Calculated properties

We ran DFT-HSE06 on Cu₃NbTe₂Se₂ in Cmm2 and found that its calculated E_g is 1.65 eV.
When BaPdS₂ in Cmcm is calculated with r2SCAN+U, the calculated E_g is 0.43 eV.
We ran G0W0 with spin-orbit coupling on GeSe2 in I-42d and found that its calculated E_g is 3.01 eV. In the lab, GeSe2 (amorphous) shows an optical gap of 2.1 eV (298 K).
We ran DFT-r2SCAN on Sr₄GeN₄ in C2/c and found that its calculated E_g is 1.41 eV.